sodium cadmium fluoride NaCdF₃ in #161 | DFT-HSE06 | length of lattice vector a 5.768 Å | unit-cell parameter c 15.22 Å | density 4.370 g cm⁻³ | avg. NN distance r_NN 2.228 Å | minimum first-shell distance around Na 2.273 Å | d_max from Na to its first coordination shell 2.401 Å